DFT results

Calculations on the (S_O–Mg_Hf) defect complex in monoclinic HfO2 (P2_1/c, #14) (charge +1, spin 1/2, on the O site with 3 Hf at a mean 2.08 Å, about C1 symmetry, nucleus: S with 1 O at 1.61 Å, 1 Mg at 2.43 Å and 2 Hf at 2.70 to 2.95 Å, part of the defect and with the most spin) with DFT-HSE06 (remark: this charge is never the stable one) yield a quadrupole coupling eQVzz/h of ³³S of 52.3 MHz, a field-gradient asymmetry η of 0.64, a net spin on the atom (in its Voronoi cell) of 0.608 electrons, a net s spin on the atom (in its PAW sphere) of 0.027 electrons, a net p spin on the atom (in its PAW sphere) of 0.392 electrons and a net d spin on the atom (in its PAW sphere) of 0.007 electrons.
Calculations on Be on C's site next to S on C's site in C (Fd-3m) (charge -1, spin 1/2, about Cs symmetry, nucleus: S with 3 C at 1.70 to 1.78 Å and 1 Be at 1.76 Å, part of the defect and with the most spin) with DD-PBE0 on HSE06 geometries yield a quadrupole coupling eQVzz/h of ³³S of 24.9 MHz and a net spin on the atom (in its Voronoi cell) of 0.269 electrons.
Calculations on Ge on Si's site next to S on O's site in α-quartz SiO2 (P3221) (charge -1, spin 1/2, about C1 symmetry, nucleus: S with 1 Si at 2.03 Å and 1 Ge at 2.39 Å, part of the defect, 2.39 Å from the atom with the most spin) with PBEsol on HSE06 geometries (remark: a lower, rearranged state exists) yield a quadrupole coupling eQVzz/h of ³³S of 20.0 MHz and a net spin on the atom (in its Voronoi cell) of 0.301 electrons.